Simulation summary

Q: What does PBEsol give for a (110)-oriented surface of MgLa$_{2}$ (P4/mmm) (film thickness 10.6 Å)?
A: The surface energy per unit area is 0.85 J/m2.

Task: estimate the optB86b-vdW result for a (110)-oriented surface of Sb$_{3}$Te$_{2}$Se$_{2}$ (C2/m) (film thickness 12.2 Å) (remark: doubtful: it includes the strain energy of another functional's geometry).
Answer: surface energy per unit area 0.39 J/m2

Task: estimate the r2SCAN result for the (110) surface of FeCoNi (P4/mmm) (3.5 Å film).
Answer: surface energy per unit area 2.43 J/m2

Q: What does r2SCAN give for a (100)-oriented surface of In$_{2}$AlPSb$_{2}$ (I$\bar{4}$m2) (film thickness 4.4 Å)?
A: The surface energy per unit area is 0.47 J/m2.

Q: What does AM05 give for a (010)-oriented surface of CsMgTlTe$_{2}$ (C2/m) (film thickness 9.4 Å) (remark: doubtful: it includes the strain energy of another functional's geometry)?
A: The surface energy per unit area is 0.24 J/m2.

Q: What does MACE-MPA-0 (machine-learned potential) give for a (010)-oriented surface of Pd$_{2}$B (Pnnm) (film thickness 7.6 Å)?
A: The surface energy per unit area is 1.60 J/m2.

Task: estimate the PET-OMAD-S (machine-learned potential) result for a (010)-oriented surface of Y$_{6}$P$_{5}$As (C2/m) (film thickness 6.0 Å).
Answer: surface energy per unit area 1.71 J/m2

Q: What does MS-B86bl give for a (110)-oriented surface of Pb$_{4}$SnSSe$_{4}$ (I4/m) (film thickness 13.5 Å) (remark: doubtful: it includes the strain energy of another functional's geometry)?
A: The surface energy per unit area is 0.19 J/m2.

Q: What does r2SCAN+SOC give for a (11$\bar{2}$0)-oriented surface of RbLiTeCl$_{6}$ (P312) (film thickness 9.9 Å) (remark: doubtful: it includes the strain energy of another functional's geometry)?
A: The surface energy per unit area is 0.24 J/m2.

Q: What does HSE12+SOC give for a (110)-oriented surface of HfZrMoZn (P4mm) (film thickness 9.5 Å) (remark: doubtful: it includes the strain energy of another functional's geometry)?
A: The surface energy per unit area is 2.11 J/m2.

Task: estimate the HSE06 result for a (001)-oriented surface of La$_{4}$RhIn (C2/c) (film thickness 8.4 Å) (remark: doubtful: it includes the strain energy of another functional's geometry).
Answer: surface energy per unit area 0.85 J/m2

Q: What does HSE06 give for a (101)-oriented surface of Fe$_{5}$Co$_{3}$Pd$_{2}$ (P4/mmm) (film thickness 8.1 Å) (remark: doubtful: it includes the strain energy of another functional's geometry)?
A: The surface energy per unit area is 2.17 J/m2.